Calculated properties

the reaction Ru(MeCp)2* → Ru(cyclo[C(CH2)CHCHCHCH])(MeCp)* + H* on Ru(0001) precovered with 1.3 (MeCp) per nm², 1.59 nm² cell | RPBE//rev-vdW-DF2 (remark: any barrier to entering the layer is left out) | Ea,app (from the gas-phase reactant) 1.73 eV
adsorbed Ru(CO)5 splitting into adsorbed Ru(CO)4 and adsorbed CO on the Al-terminated (100) facet of RuAl, precovered with 6.2 CO nm⁻², 1.61 nm² cell | optB88-vdW//rev-vdW-DF2 (remark: the same calculation in rev-vdW-DF2 missed its lab check on clean surfaces' barriers; any barrier to entering the layer is left out) | Ea,app (from the gas-phase reactant) -2.09 eV
reaction Rh(MeCp)(chd)* → Rh(cyclo[C(CH2)CHCHCHCH])(chd)* + H* on Rh(211) precovered with 11.2 H per nm², 1.78 nm² cell, chd: 1,3-cyclohexadiene | rev-vdW-DF2 (remark: this method missed its lab check on clean surfaces' barriers; the saddle has no imaginary mode on a rigid slab) | Ea,app (from the gas-phase reactant) -1.64 eV | change in transition-state energy from the clean surface, with both energies relative to the gas 1.04 eV
the reaction TaBr5* → TaBr4* + Br* on Si-terminated TaSi2(10-12) precovered with 6.5 Br per nm², 1.53 nm² cell | RPBE//rev-vdW-DF2 (remark: only an estimate, as no saddle converged) | Ea,app (from the gas-phase reactant) 2.02 eV